Calculated properties

Formula & Symmetry & Theory & Remark & Result \\
\hline
PdTa₂Se₆ & C2/m & HSE06 + spin-orbit coupling & - & intrinsic charge-carrier density (ni, 300 K) 3.2e+20 cm⁻³; intrinsic charge-carrier density (ni, 600 K) 3.5e+20 cm⁻³; intrinsic charge-carrier density (ni, 900 K) 4e+20 cm⁻³ \\
FeAsP & P2₁/c & r2SCAN + spin-orbit coupling & The undoped crystal's own electrons and holes change the coefficient by 10 μV/K or more up to 10¹⁹ per cm³ at 600 K and up to 10²⁰ at 900 K, and the second set's often at heavier doping and lower temperature too. Those values, of which some even have their sign reversed, hang on the gap, and on giving electrons and holes the same relaxation time. r2SCAN usually makes a gap too narrow & intrinsic charge-carrier density (ni, 300 K) 3.2e+15 cm⁻³; intrinsic charge-carrier density (ni, 600 K) 2.5e+18 cm⁻³; intrinsic charge-carrier density (ni, 900 K) 3.3e+19 cm⁻³ \\
alpha-RuP₄ & - & r2SCAN + spin-orbit coupling & The undoped crystal's own electrons and holes change the coefficient by 10 μV/K or more up to 10¹⁹ per cm³ at 900 K, and the second set's often at heavier doping and lower temperature too. Those values hang on the gap, and on giving electrons and holes the same relaxation time. r2SCAN usually makes a gap too narrow. HSE06 gives these bands a gap of 1.49 eV & intrinsic charge-carrier density (ni, 600 K) 3.1e+16 cm⁻³; intrinsic charge-carrier density (ni, 900 K) 1.4e+18 cm⁻³ \\
BiSr₂ & I4/mmm & r2SCAN + spin-orbit coupling & The undoped crystal's own electrons and holes change the coefficient by 10 μV/K or more up to 10²⁰ per cm³ at 300 K, up to 10²¹ at 600 K and up to 10²¹ at 900 K, and the second set's often at heavier doping and lower temperature too. Those values, of which some even have their sign reversed, hang on the overlap, and on giving electrons and holes the same relaxation time. r2SCAN can close a real gap. HSE06 gives these bands no gap & intrinsic charge-carrier density (ni, 300 K) 1.4e+20 cm⁻³; intrinsic charge-carrier density (ni, 600 K) 2.7e+20 cm⁻³; intrinsic charge-carrier density (ni, 900 K) 3.9e+20 cm⁻³ \\
RuB₂ & Pmmn & r2SCAN + spin-orbit coupling & The undoped crystal's own electrons and holes change the coefficient by 10 μV/K or more up to 10²¹ per cm³ at 300 K, up to 10²¹ at 600 K and up to 10²¹ at 900 K, and the second set's often at heavier doping and lower temperature too. Those values, of which some even have their sign reversed, hang on the overlap, and on giving electrons and holes the same relaxation time. r2SCAN can close a real gap. HSE06 gives these bands no gap & intrinsic charge-carrier density (ni, 300 K) 3.4e+21 cm⁻³; intrinsic charge-carrier density (ni, 600 K) 3.5e+21 cm⁻³; intrinsic charge-carrier density (ni, 900 K) 3.6e+21 cm⁻³ \\
AlIn₇P₈ & F4̄3m & r2SCAN + spin-orbit coupling & - & intrinsic charge-carrier density (ni, 900 K) 5.9e+15 cm⁻³ \\
Bi₂Ni₄ZrHf₂Sb₂ & I4̄2m & r2SCAN + spin-orbit coupling & The undoped crystal's own electrons and holes change the coefficient by 10 μV/K or more up to 10¹⁸ per cm³ at 600 K and up to 10¹⁹ at 900 K, and the second set's often at heavier doping and lower temperature too. Those values, of which some even have their sign reversed, hang on the gap, and on giving electrons and holes the same relaxation time. HSE06 gives these bands a gap of 0.61 eV & intrinsic charge-carrier density (ni, 300 K) 5.2e+14 cm⁻³; intrinsic charge-carrier density (ni, 600 K) 4.5e+17 cm⁻³; intrinsic charge-carrier density (ni, 900 K) 6.4e+18 cm⁻³ \\
MgSr₂Sb₂ & Cmc2₁ & HSE06 + spin-orbit coupling & - & intrinsic charge-carrier density (ni, 600 K) 3.5e+14 cm⁻³; intrinsic charge-carrier density (ni, 900 K) 3.1e+16 cm⁻³ \\
Bi₂SmO₄Cl & P4/mmm & r2SCAN + spin-orbit coupling & - & intrinsic charge-carrier density (ni, 900 K) 3.9e+15 cm⁻³ \\
Sn₂ZnCdAs₄ & I4̄ & r2SCAN + spin-orbit coupling & The undoped crystal's own electrons and holes change the coefficient by 10 μV/K or more up to 10¹⁸ per cm³ at 300 K, up to 10¹⁹ at 600 K and up to 10²⁰ at 900 K, and the second set's often at heavier doping and lower temperature too. Those values, of which some even have their sign reversed, hang on the gap, and on giving electrons and holes the same relaxation time. r2SCAN usually makes a gap too narrow. HSE06 gives these bands a gap of 0.45 eV & intrinsic charge-carrier density (ni, 300 K) 1.3e+17 cm⁻³; intrinsic charge-carrier density (ni, 600 K) 1e+18 cm⁻³; intrinsic charge-carrier density (ni, 900 K) 3.2e+18 cm⁻³ \\
BeHgTe₂ & Cm & HSE06 + spin-orbit coupling & - & intrinsic charge-carrier density (ni, 900 K) 7.7e+15 cm⁻³ \\
YNbN2 & P63/mmc & r2SCAN + spin-orbit coupling & The undoped crystal's own electrons and holes change the coefficient by 10 μV/K or more up to 10¹⁸ per cm³ at 300 K, up to 10¹⁹ at 600 K and up to 10²⁰ at 900 K, and the second set's often at heavier doping and lower temperature too. Those values, of which some even have their sign reversed, hang on the gap, and on giving electrons and holes the same relaxation time. r2SCAN usually makes a gap too narrow. HSE06 gives these bands a gap of 0.35 eV & intrinsic charge-carrier density (ni, 300 K) 1.5e+18 cm⁻³; intrinsic charge-carrier density (ni, 600 K) 8.9e+18 cm⁻³; intrinsic charge-carrier density (ni, 900 K) 2.3e+19 cm⁻³ \\
Hg₂MgSe₃ & Imm2 & HSE06 + spin-orbit coupling & - & intrinsic charge-carrier density (ni, 600 K) 2.3e+15 cm⁻³; intrinsic charge-carrier density (ni, 900 K) 8.5e+16 cm⁻³ \\
Be₂Si₂As₃P & C2 & HSE06 + spin-orbit coupling & - & intrinsic charge-carrier density (ni, 900 K) 4.6e+15 cm⁻³ \\
Cu₄BaAs₂ & R3̄m & r2SCAN + spin-orbit coupling & The undoped crystal's own electrons and holes change the coefficient by 10 μV/K or more up to 10²¹ per cm³ at 300 K, up to 10²¹ at 600 K and up to 10²¹ at 900 K, and the second set's often at heavier doping and lower temperature too. Those values, of which some even have their sign reversed, hang on the overlap, and on giving electrons and holes the same relaxation time. r2SCAN can close a real gap & intrinsic charge-carrier density (ni, 300 K) 1.4e+21 cm⁻³; intrinsic charge-carrier density (ni, 600 K) 1.5e+21 cm⁻³; intrinsic charge-carrier density (ni, 900 K) 1.6e+21 cm⁻³ \\
Sr2AlSiP & P21/m & r2SCAN + spin-orbit coupling & The undoped crystal's own electrons and holes change the coefficient by 10 μV/K or more up to 10¹⁸ per cm³ at 600 K and up to 10¹⁹ at 900 K, and the second set's often at heavier doping and lower temperature too. Those values hang on the gap, and on giving electrons and holes the same relaxation time. r2SCAN usually makes a gap too narrow. HSE06 gives these bands a gap of 0.73 eV & intrinsic charge-carrier density (ni, 300 K) 4.5e+15 cm⁻³; intrinsic charge-carrier density (ni, 600 K) 1e+18 cm⁻³; intrinsic charge-carrier density (ni, 900 K) 8.6e+18 cm⁻³ \\
BiSbS₃ & Pnma & r2SCAN + spin-orbit coupling & The undoped crystal's own electrons and holes change the coefficient by 10 μV/K or more up to 10¹⁸ per cm³ at 900 K, and the second set's often at heavier doping and lower temperature too. Those values hang on the gap, and on giving electrons and holes the same relaxation time. r2SCAN usually makes a gap too narrow. HSE06 gives these bands a gap of 1.39 eV & intrinsic charge-carrier density (ni, 600 K) 6.2e+15 cm⁻³; intrinsic charge-carrier density (ni, 900 K) 3.8e+17 cm⁻³ \\
B2 AuCs & - & r2SCAN + spin-orbit coupling & - & intrinsic charge-carrier density (ni, 900 K) 8.8e+15 cm⁻³ \\
InCuP₂Se₆ & P3̄1c & HSE06 + spin-orbit coupling & - & intrinsic charge-carrier density (ni, 900 K) 5.2e+16 cm⁻³ \\
RuNdAsO & P4/nmm & r2SCAN + spin-orbit coupling & The undoped crystal's own electrons and holes change the coefficient by 10 μV/K or more up to 10²¹ per cm³ at 300 K, up to 10²¹ at 600 K and up to 10²¹ at 900 K, and the second set's often at heavier doping and lower temperature too. Those values hang on the overlap, and on giving electrons and holes the same relaxation time. r2SCAN can close a real gap. In the DFT code and without spin-orbit coupling, HSE06 gives these bands no gap & intrinsic charge-carrier density (ni, 300 K) 1.9e+21 cm⁻³; intrinsic charge-carrier density (ni, 600 K) 1.9e+21 cm⁻³; intrinsic charge-carrier density (ni, 900 K) 2e+21 cm⁻³ \\
Mg2Ge2As3P & C2 & HSE06 + spin-orbit coupling & - & intrinsic charge-carrier density (ni, 900 K) 7.8e+14 cm⁻³ \\
WSe2 & P-6m2 & r2SCAN + spin-orbit coupling & The undoped crystal's own electrons and holes change the coefficient by 10 μV/K or more up to 10¹⁸ per cm³ at 900 K, and the second set's often at heavier doping and lower temperature too. Those values hang on the gap, and on giving electrons and holes the same relaxation time. r2SCAN usually makes a gap too narrow. HSE06 gives these bands a gap of 1.42 eV & intrinsic charge-carrier density (ni, 600 K) 2.5e+15 cm⁻³; intrinsic charge-carrier density (ni, 900 K) 1.9e+17 cm⁻³ \\
SnMgCu₂Se₄ & I4̄ & r2SCAN + spin-orbit coupling & The undoped crystal's own electrons and holes change the coefficient by 10 μV/K or more up to 10¹⁸ per cm³ at 300 K, up to 10¹⁹ at 600 K and up to 10²⁰ at 900 K, and the second set's often at heavier doping and lower temperature too. Those values, of which some even have their sign reversed, hang on the gap, and on giving electrons and holes the same relaxation time. r2SCAN usually makes a gap too narrow. HSE06 gives these bands a gap of 0.93 eV & intrinsic charge-carrier density (ni, 300 K) 4.1e+16 cm⁻³; intrinsic charge-carrier density (ni, 600 K) 1.6e+18 cm⁻³; intrinsic charge-carrier density (ni, 900 K) 9.5e+18 cm⁻³ \\
Sr2WN3 & P-1 & r2SCAN + spin-orbit coupling & The undoped crystal's own electrons and holes change the coefficient by 10 μV/K or more up to 10¹⁹ per cm³ at 900 K, and the second set's often at heavier doping and lower temperature too. Those values, of which some even have their sign reversed, hang on the gap, and on giving electrons and holes the same relaxation time. r2SCAN usually makes a gap too narrow. HSE06 gives these bands a gap of 1.71 eV & intrinsic charge-carrier density (ni, 600 K) 5.8e+15 cm⁻³; intrinsic charge-carrier density (ni, 900 K) 4.3e+17 cm⁻³ \\